First-principles data

* one Ni adatom on the Cu(110) surface biaxially compressed by 3%: transition-state theory on r2SCAN+rVV10 (remark: not checked against measurements; the prefactor is assumed, and may be tenfold off) exchange rate per path with a surface atom at 25 °C 2.6e+09 s⁻¹, exchange rate per path with a surface atom at 100 °C 1.2e+10 s⁻¹, exchange rate per path with a surface atom at 250 °C 7e+10 s⁻¹, exchange rate per path with a surface atom at 400 °C 1.9e+11 s⁻¹
* Os/Au(111) (single adatom): transition-state theory on PBEsol with r2SCAN+rVV10's prefactor (remark: the same calculation in r2SCAN+rVV10 missed its lab check on barriers; the prefactor is assumed, and may be tenfold off) exchange rate per path with a surface atom at 25 °C 43 s⁻¹, exchange rate per path with a surface atom at 100 °C 6000 s⁻¹, exchange rate per path with a surface atom at 250 °C 1.7e+06 s⁻¹, exchange rate per path with a surface atom at 400 °C 3.9e+07 s⁻¹
* a single Pt adatom on Mo(211): transition-state theory on r2SCAN+rVV10 (remark: this method missed its lab check on barriers; the slab's magnetism may be an artefact; the prefactor is assumed, and may be tenfold off) exchange rate per path with a surface atom at 25 °C 1.1e-13 s⁻¹, exchange rate per path with a surface atom at 100 °C 1.2e-08 s⁻¹, exchange rate per path with a surface atom at 250 °C 0.0069 s⁻¹, exchange rate per path with a surface atom at 400 °C 10 s⁻¹